Bi5SSbTe8 in No. 8
functional: MACE-MPA-0+D3(BJ) (machine-learned potential)
heat of formation: -0.25 eV/atom

MnPd12Au3 in P4/mmm, neutral Au vacancy (site 2 of 2), 32-atom cell
functional: PBEsol
D(E) averaged from about 0.4 eV below to about 0.4 eV above E_F: 1.190 states/eV per atom
spin polarisation in the vicinity of the Fermi level: 3.55 %
largest on-site spin moment: 3.975 μB

O8TiV3 in No. 1, Ta replacing vanadium (Ta_V) (site 1 of 3), 1/9 substitution
functional: r2SCAN-L
D(E) averaged from about 0.4 eV below to about 0.4 eV above E_F: 0.269 states/eV per atom
spin polarisation in the vicinity of the Fermi level: 98.32 %
net μ_spin per cell: 9 μB
largest on-site spin moment: 1.296 μB

GaPt2Ti in No. 59, neutral Ti-on-Pt antisite (Ti_Pt), 32-atom simulation cell
functional: r²SCAN
mean radial shift ⟨Δr⟩ of the defect's first neighbours (negative if inward): 0.013 Å
maximum change in position of a host atom: 0.166 Å

Bi3In3Se8 in No. 166, Pb replacing Bi (Pb_Bi), 1/6 substitution
functional: OFR2
D(E) averaged from about 0.4 eV below to about 0.4 eV above E_F: 0.206 states/eV per atom

CoMo2W2 in No. 8
functional: EAM (force field)
remark: without LO-TO splitting
highest Γ-point phonon frequency: 249 cm^-1

CoNi4Pd3 in No. 139, (100)-oriented surface, 5.5 Å slab
functional: HSE06
remark: doubtful: the cells may be in different spin or electronic states, so their differences needn't come from the stated change
D(E) averaged from about 0.2 eV below to about 0.2 eV above E_F: 0.316 states/eV per atom
spin polarisation in the vicinity of the Fermi level: -37.36 %
largest on-site spin moment: 2.376 μB

AlCaF6 in No. 225
functional: r²SCAN
a: 8.079 Å
calculated density: 2.281 g/cm3
mean nearest-neighbor separation: 1.848 Å
separation of the closest pair of atoms: 1.791 Å

BiLa4Sb3 in No. 139
functional: PBEsol
heat of formation: -1.21 eV/atom

B2 CoGa in Pm-3m
functional: MS2
D(E) averaged from about 0.4 eV below to about 0.4 eV above E_F: 0.586 states/eV per atom

AlAs3Ga2 in No. 9, (010)-oriented surface, 6.9 Å slab
functional: PBEsol
electron affinity χ: 3.88 eV

AgCuMgY in No. 216, neutral vacancy on the Mg sublattice (V_Mg), 32-atom host supercell, chemical potentials taken from the elemental phases
functional: PET-OMat-S (machine-learned potential)
formation energy: 1.72 eV

O5SrTiV in No. 15, Ba replacing Sr (Ba_Sr), 1/4 substitution
functional: r2SCAN+D3(BJ)-ATM
remark: doubtful: it includes the strain energy of another functional's geometry
ΔE_sub: 0.19 eV

Al12Mn in No. 204, Ru replacing Mn (Ru_Mn), 1/4 substitution
functional: r²SCAN
D(E) averaged from about 0.4 eV below to about 0.4 eV above E_F: 0.266 states/eV per atom

TaGe2 in P3212, Bi substituting for Ge, 1 in 18
functional: optB86b-vdW
D(E) averaged from about 0.4 eV below to about 0.4 eV above E_F: 0.330 states/eV per atom

Cu4HfSc5 in No. 123, Ta replacing Hf (Ta_Hf), 1/4 substitution
functional: r²SCAN
D(E) averaged from about 0.4 eV below to about 0.4 eV above E_F: 0.819 states/eV per atom

strontium metatantalate in No. 12, (010)-oriented surface, 7.7 Å slab
functional: r2SCAN+rVV10
E_vac − E_VBM: 6.66 eV

ordered Si1.5Ge0.5C in No. 31, (100)-oriented surface, 9.3 Å slab
functional: PBEsol
specific surface energy: 1.75 J/m^2

BaSi2-type strontium digermanide, neutral interstitial Ar atom (Ar_i), Ge-rich environment, 24 atoms per supercell
functional: r²SCAN
remark: doubtful
formation energy: 3.45 eV

L12 AgPt3, Re replacing Pt (Re_Pt), 1/24 substitution
functional: PBEsol
D(E) averaged from about 0.4 eV below to about 0.4 eV above E_F: 0.848 states/eV per atom

Cd4FeOSe4 in No. 82, (100)-oriented surface, 18.1 Å slab
functional: PBEsol
magnetization M: 0.40 μB/atom

Al8FeMnPd4 in No. 10
functional: PBEsol
heat of formation: -0.63 eV/atom

C40 vanadium disilicide in No. 180, (11-20)-oriented surface, 7.5 Å slab
functional: r²SCAN
work function: 4.42 eV
experiment: VSi2 (P6222): work function = 3.2 eV (298 K)

Au3BaSi in No. 12, La replacing Ba (La_Ba), 1/6 substitution
functional: r²SCAN
ΔE_sub: -0.20 eV

Fe2La3Sn7 in No. 10, Ba replacing La (Ba_La) (next to 4 Fe and 10 Sn), 1/6 substitution
functional: PBEsol
D(E) averaged from about 0.4 eV below to about 0.4 eV above E_F: 0.769 states/eV per atom
spin polarisation in the vicinity of the Fermi level: -21.70 %
net μ_spin per cell: 4.972 μB
largest on-site spin moment: 1.440 μB

Ta2RuPt in I4/mmm, neutral Ta vacancy, 32-atom cell, from the pure elements
functional: mBEEF
remark: doubtful: it includes the strain energy of another functional's geometry
formation energy: 2.84 eV

Al3CuPd2 in No. 123
functional: HSE06
computed bandgap energy: 0.00 eV

Ge3NiPt4Sr2 in No. 115, neutral vacancy on the Ge sublattice (V_Ge) (4-fold site), 30-atom host supercell, chemical potentials taken from the elemental phases
functional: MACE-MPA-0 (machine-learned potential)
formation energy: 1.58 eV

ordered Cs0.5K0.5PbBi in No. 8, Sn replacing Bi (Sn_Bi), 1/12 substitution
functional: HSE06
ΔE_sub: 0.59 eV

Al2Te3 in Cc, (010) surface, 19.0 Å film
functional: HSE06
mean nearest-neighbor separation: 2.578 Å
distance between the top and bottom atomic planes of the slab: 17.52 Å
separation of the closest pair of atoms: 2.511 Å

AgGeNiSr in No. 129, (100)-oriented surface, 5.9 Å slab
functional: PBEsol
D(E) averaged from about 0.2 eV below to about 0.2 eV above E_F: 0.371 states/eV per atom

C3CdHg2N6 in No. 12
functional: r²SCAN
remark: doubtful: the cell and its end members may not have kept one structure
enthalpy of mixing ΔH_mix from the R-3m end members CdCN2 and HgCN2: -0.793 meV atom⁻¹